DFT results

Na3Pa2TaN6 (space group C2/m) was studied in r²SCAN, where its volume per atom equals 14.3 Å^3/atom.
Within r²SCAN, Au₂InAl (space group R3̄m, no. 166) is found to have an enthalpy of formation of -0.23 eV/atom.
Within r²SCAN, YAu3 (space group Pmmn) is found to have a volume per atom of 19.8 Å^3/atom.
Within r2SCAN+U, BiCoSbO₆ (space group P4₂nm, no. 102) is found to have a principal EFG component Vzz at the Bi site of 11.7 ×10²¹ V/m², an EFG asymmetry (Bi) of 0.88, a Bi quadrupolar coupling constant CQ (absolute value) of 119 MHz, a highest ν_NQR(Bi) of 18.6 MHz, a principal EFG component Vzz at the Co site of -11.6 ×10²¹ V/m² and an EFG asymmetry (Co) of 0.06.
Within r2SCAN+rVV10 shifted to the HSE06 gap, CsLaMnS3 (space group Cmcm) is found to have a refractive index along the a axis at 589 nm of 2.27, a refractive index along the b axis at 589 nm of 2.09 and a refractive index n in the crystallographic c direction at λ = 589 nm of 2.28.
Within r2SCAN+rVV10, Ag₂SnTeS₂ (space group Imm2, no. 44) is found to have a B0 of 52 GPa.
Within r²SCAN, Ti4C2SbP (space group P-6m2) is found to have a G-modulus of 94.1 GPa, a modulus of elasticity of 238 GPa, a lateral contraction ratio ν of 0.26, a crystal density of 5.57 g/cc, an inverse volume compressibility of 166 GPa and a universal anisotropic index of 0.34.
VW₃Cr₄ (space group P4/mmm, no. 123) was studied in r²SCAN, where its enthalpy of formation equals 0.10 eV/atom.
La₂HfO₅ (space group C2/c, no. 15) was studied in r2SCAN shifted to the HSE06 gap, where its refractive index extrapolated to infinite wavelength equals 2.01, its high-frequency dielectric constant equals 4.04, its real part of the complex refractive index at 589 nm equals 2.05, its double refraction at long wavelengths equals 0.033, its birefringence (λ = 589 nm) equals 0.037 and its Abbe value equals 40.
Within r²SCAN, Sr2PdZn4Ga3 (space group P-4m2) is found to have a real part ε1 of the complex permittivity for 633 nm light of -5.8 and an imaginary part of the dielectric constant at a wavelength of 633 nm of 16.
Within r2SCAN+rVV10, C₁₀H₈IN₃NiO (space group C2/m, no. 12) is found to have a mean Bader effective charge QB of Ni of 0.83 e, a mean Bader effective charge QB of C of 0.20 e, a mean Bader effective charge QB of O of -0.45 e, a mean Bader effective charge QB of N of -0.86 e, a mean Bader effective charge QB of H of 0.09 e and a mean Bader effective charge QB of I of -0.50 e.
ZnTa2O6 (space group P321) was studied in r²SCAN, where its pressure derivative of the band gap equals 0.9 meV/GPa, its theoretical derivative of the band gap with respect to ln V equals -0.19 eV, its theoretical logarithmic volume derivative of the minimum direct bandgap equals -0.09 eV and its inverse volume compressibility equals 219 GPa.
La₂RuZn₂ (space group C2/m, no. 12) was studied in r²SCAN, where its nearest-neighbour spacing d(Zn–Zn) equals 2.55 angstrom, its Ru–Zn nearest-neighbor distance equals 2.58 angstrom and its La–Ru nearest-neighbor distance equals 2.86 angstrom.
HfRhPdCu (space group F4̄3m, no. 216) was studied in r²SCAN, where its density of states at the Fermi level equals 0.50 per eV per atom.
Within r2SCAN+rVV10, Tl2Ge2Se5 (space group C2/c) is found to have a mean Bader effective charge QB of Tl of 0.58 e, a mean Bader effective charge QB of Ge of 1.02 e and a mean Bader effective charge QB of Se of -0.64 e.
gamma-MoTe₂ was studied in r2SCAN+rVV10, where its theoretical band gap in the presence of spin-orbit coupling equals 0.00 eV. Measurements on MoTe2 (2H, P63/mmc) find a band gap of 1.0 eV.
SmHCl₂ (space group R3m, no. 160) was studied in HSE06 (remark: 4f levels left out), where its theoretical band gap equals 5.32 eV.
Within r²SCAN, Zn2SnO4 (space group Cmmm) is found to have a bulk/shear modulus ratio of 2.96, a longitudinal elastic wave velocity (vl) of 6.21 km/s, a transverse sound velocity of 3.00 km/s, a Debye velocity of 3.37 km/s, a Debye temperature (ΘD) of 442 K and a minimal lattice thermal conductivity (k_min) of 1.3 W/mK.
Y₃RhAu (space group P2₁/c, no. 14) was studied in r²SCAN, where its enthalpy of formation equals -0.76 eV/atom.
Within r2SCAN+U, Ba2GdUO6 (space group C2/m) is found to have a volume per atom of 16.8 Å^3/atom.
Within r²SCAN, Pt₆SnSb (space group P4/mmm, no. 123) is found to have a bulk resistivity times mean free path along the axis where the product is largest of 32.8 ×10⁻¹⁶ Ω m².
Within r²SCAN, LaPtGaN (space group P4/nmm, no. 129) is found to have a B0 of 136 GPa.
HfZr₄C₅ (space group I4/mmm, no. 139) was studied in r²SCAN, where its B0 equals 234 GPa.
CaMgPtSn (space group Amm2, no. 38) was studied in r²SCAN, where its total DOS at the Fermi energy calculated with SOC equals 0.34 per eV per atom.
Rb₃TbHo₂Se₆ (space group C2/m, no. 12) was studied in r2SCAN+rVV10, where its enthalpy of formation equals -2.04 eV/atom.
Within r²SCAN, Ti₂Ni₂Ga (space group P4₂/mnm, no. 136) is found to have an enthalpy of formation of -0.52 eV/atom.
Within r²SCAN, LaNiAuAl₅ (space group Imm2, no. 44) is found to have a principal EFG component Vzz at the La site of 13.5 ×10²¹ V/m², an EFG asymmetry (La) of 0.06, a La quadrupolar coupling constant CQ (absolute value) of 67.0 MHz, a highest ν_NQR(La) of 14.4 MHz, a principal EFG component Vzz at the Ni site of 1.29 ×10²¹ V/m² and an EFG asymmetry (Ni) of 0.68.
Within r²SCAN, SrCaPtAu (space group Amm2, no. 38) is found to have an absorption cross section per unit volume of a small sphere in water from 400 to 700 nm of 18 μm²/μm³ and an absorption cross section per unit volume of a small sphere in water from 700 to 1350 nm of 10 μm²/μm³.
Within r²SCAN, FeRhIrZn (space group F-43m) is found to have an absorption cross section per unit volume of a small sphere in water from 400 to 700 nm of 9.3 μm²/μm³ and an absorption cross section per unit volume of a small sphere in water from 700 to 1350 nm of 3.9 μm²/μm³.
ScCo4P2 (space group P42/mnm) was studied in r²SCAN, where its reflectance at a wavelength of 450 nm equals 49 %, its reflectance at a wavelength of 550 nm equals 52 %, its reflectance at a wavelength of 633 nm equals 58 % and its reflectance at a wavelength of 650 nm equals 59 %.
Within r²SCAN, Ag₆GaSn (space group P4/mmm, no. 123) is found to have a density of states at the Fermi level of 0.31 per eV per atom.
Within HSE06, SmPuSbI₂ (space group P3m1, no. 156) (remark: 4f levels left out) is found to have a theoretical band gap of 0.00 eV.